- GaN in P42/mnm: vdW-DF3-opt1 E − E_WZ 60.68 meV atom⁻¹
- B3 BeS: r²SCAN+rVV10 E − E_WZ -7.77 meV atom⁻¹